Simulation summary

crystal; functional; remark; E_ad, free-atom reference (negative for exothermic adsorption) [eV]
isolated Ti adatom on monolayer WS2 under 1.5% biaxial tensile strain; GGA-PBEsol; the same calculation in r2SCAN+rVV10 missed its lab check on metal adatoms; -2.576
single W adatom on the Al(111) surface whose outermost layer is one-quarter Si; GGA-PBEsol; "the same calculation in r2SCAN+rVV10 missed its lab check on metal adatoms; the adatom is metastable, as it's lower once it enters or rearranges the surface; the added element's arrangement is assumed"; -6.159
W₁ on bare wurtzite ZnO(10-10); HSE06+D3(BJ)//r2SCAN+rVV10; "the same calculation in r2SCAN+rVV10 missed its lab check on metal adatoms; the adatom is metastable, as it's lower once it enters or rearranges the surface; the program warned about an electronic state"; -2.914
adsorbed Nb monomer on ML 1T-HfS2; HSE06+D3(BJ)//r2SCAN+rVV10; the same calculation in r2SCAN+rVV10 missed its lab check on metal adatoms; -4.679